Computed values

Formula & Symmetry & System & Theory & Result \\
\hline
rhombohedral Pb$_4$SnSSe$_4$ & R3m & (11$\bar{2}$0) surface, film 8.5 angstroms in thickness & r2SCAN & conduction band minimum below the vacuum level 3.33 eV \\
MoIrRh3Ni3 & P-4m2 & - & HSE06 & D(E) averaged from about 0.4 eV below to about 0.4 eV above E$_F$ 0.906 states/eV per atom \\